Simulation summary

Formula, Space group, System, Functional, Remark, Result
gaseous MoO2I, -, -, ωB97M-V//ωB97X-D3(BJ), -, ground-state spin multiplicity (2S+1) 2
"freestanding Hf₀.₅Zr₀.₅O₂ membrane with (101) faces and 5 cation layers, derived from the tetragonal P42/nmc polymorph", -, "uncapped, strained +1.5% along both in-plane axes, Hf and Zr each occupying every other cation plane, face indexed on a 3.6 × 3.6 × 5.2 Å lattice", r2SCAN on r2SCAN+rVV10 geometries, not checked against measurements; it may have no barrier to the lower form; only metastable, "surface energy γ (mean of both faces, relative to the equally strained crystal) 1.3 J m-2; total energy referenced to the zero-strain bulk monoclinic phase (space group P21/c) 507.4 meV per cation; difference in vacuum energy level, positively poled face minus negatively poled face -0.07 eV"
the reaction N2H4* + I* → NH2NH* + HI* on Mo(321), -, -, harmonic transition-state theory on r2SCAN+rVV10//rev-vdW-DF2, the same calculation in rev-vdW-DF2 missed its lab check on barriers, "200 °C forward rate constant per site at unit coverages, log10(k/s⁻¹) -6.3; 300 °C forward rate constant per site at unit coverages, log10(k/s⁻¹) -2.9; 400 °C forward rate constant per site at unit coverages, log10(k/s⁻¹) -0.5; log10 of the reverse rate constant in s⁻¹ at 300 °C, per site at unit coverages 9.2"
RhSi (rhodium silicide), Pnma, Cl interstitial (Clᵢ), LAK + defect scattering theory, "not checked against measurements; only the initial slope, as a whole at.% may add far less; a host atom left its site as it relaxed; may depend on the cell's size", isotropic average of the dilute-limit defect resistivity per at.% 312 μΩ cm per at.%
intermediate minimum on the potential energy surface for the gas-phase ligand exchange Al(C₂H₅)₃ + AlH₃ → AlH(C₂H₅)₂ + AlH₂(C₂H₅), -, "singlet, both breaking and forming bonds present", ωB97M-V//ωB97X-D3(BJ), not checked against measurements, enthalpy relative to the separated reactants at 298 K -117.8 kJ mol⁻¹
single Zr atom adsorbed on the (001) surface (Si/Zr termination) of C49-structured ZrSi₂, -, bulk-truncated surface, RPBE, the same calculation in r2SCAN missed its lab check on pure metals' adatoms; its lowest form is Zr on Si's site plus Si adatom; a lower path may exist; uses lower magnetic states in which it wasn't relaxed; this ideal face wouldn't be stable in equilibrium, migration energy barrier Em across [100] with respect to the path's lowest metastable configuration 2.99 eV; TS energy across [100] relative to the unreconstructed defect 2.99 eV
[Al(SO₄)(H₂O)₅]⁺ in aqueous solution, -, "octahedral, singlet, ligand bound by 1 sulfuryl O; ligand, in any protonation state: sulfate", B3LYP-D4/C-PCM with 12 explicit outer waters, -, mean bond length from Al to the ligand's sulfuryl O 1.878 Å; average aluminum–water bond length 1.913 Å; no. of H-bonds donated to outer H₂O 8; no. of H-bonds accepted from outer H₂O 3
amorphous-phase Ga₂O₃, -, "O atom (bonded to 3 Ga; 3.05 Å from the defect) at an O vacancy (charge +2; the missing O was bonded to 3 Ga; nearest metals Ga at 1.9 Å, Ga at 2.1 Å, Ga at 2.3 Å, Ga at 3.0 Å and Ga at 3.1 Å)", LAK on r2SCAN geometries, such values missed their lab check; a learned potential made the glass; includes a lasting rearrangement of the glass, C_Q(¹⁷O) 5.90 MHz
quartz (silica), P3₂21, Pt interstitial (Ptᵢ), DFT (r2SCAN), -, "nearest-neighbour Pt–O distance, charge state +2 2.03 Å; nearest-neighbour Pt–O distance, charge state +1 2.07 Å; nearest-neighbour Pt–O distance, charge state 0 2.01 Å; nearest-neighbour Pt–Si distance, charge state -2 2.28 Å"
fluorinated m-ZrO₂(1̄11) with 18.0 F/nm², -, "reaction Zr* + 4 F* + Hhfac(g) → Zr vacancy + ZrF3(hfac)(g) + HF(g) at a top Zr atom (originally bonded to already come out onto the surface, 6.4 Å from its site, and has 6 F), after surface restructuring, in a cell of 1.33 nm²", RPBE//r2SCAN+rVV10, "r2SCAN+rVV10 missed its lab check on which materials etch; the surface has many rebuilt forms, and lower ones may exist; the surface is metastable, as it has a lower form", overall reaction energy per atom removed 1.14 eV
two-atom system of uncharged Ta and Pt in free space, -, "lowest state identified, atoms colliding head-on, vs. initial relative kinetic energy", scalar-relativistic PBE0, not checked against measurements, minimum internuclear distance at a collision energy of 300 eV 0.993 Å; minimum internuclear distance at a collision energy of 1000 eV 0.765 Å; minimum internuclear distance at a collision energy of 3000 eV 0.582 Å
two-atom system of uncharged O and Zn in free space, -, "lab energies for O on stationary Zn, classical scattering off the repulsive wall of the lowest electronic state found", scalar-relativistic r2SCAN, not checked against measurements, nuclear stopping cross-section εn at an incident energy of 124 eV 87.6 eV Å²; nuclear stopping cross-section εn at an incident energy of 373 eV 150 eV Å²; nuclear stopping cross-section εn at an incident energy of 1245 eV 243 eV Å²; nuclear stopping cross-section εn at an incident energy of 3734 eV 329 eV Å²
CoSi₂ (cobalt disilicide), -, "(153)-oriented surface, CaF₂ structure, non-reconstructed, cut off-axis from (111), complete Si–Co–Si sandwich atop each terrace, step-edge termination with the next-to-lowest PBEsol energy midway between the Si-rich and Co-rich limits, fewest neighbors on Si (5), no excess of either element", r2SCAN+rVV10 on rescaled PBEsol geometries, not checked against measurements, surface energy γ 2.5 J m-2
amorphous In-Ga-Zn-O (In:Ga:Zn = 1:4:1), -, "In atom (bonded to 6 O at 2.08 to 2.25 Å), no defects, quench #2", LAK on r2SCAN geometries, "such values missed their lab check, which had only other elements; a learned potential made the glass", C_Q (e²qQ/h) of ¹¹⁵In 151 MHz
MgO, Fm-3m, "C on O's site, charge +3, spin 1/2, about Cs symmetry, nucleus: Mg with 5 O at 1.96 to 2.15 Å and 1 C at 2.19 Å, 2.19 Å from the atom with the most spin, mean of 2 alike", r2SCAN on HSE06 geometries, this charge is never the stable one; the isotropic part lacks core polarization, A_iso(²⁵Mg) 0.19 MHz; axial component b of the ²⁵Mg hyperfine tensor (A∥ = A_iso + 2b) -0.60 MHz
CH₂CHCHCH₂O* dissociation to CH₂CHCHCHO* + H* at the (211) surface of rhodium, -, -, harmonic transition-state theory on RPBE//rev-vdW-DF2, -, "decadic logarithm of the forward rate coefficient in s⁻¹ at 200 °C 10.0; decadic logarithm of the forward rate coefficient in s⁻¹ at 300 °C 10.5; decadic logarithm of the forward rate coefficient in s⁻¹ at 400 °C 10.9; log10 of the reverse rate constant in s⁻¹ at 300 °C, per site at unit coverages 1.7"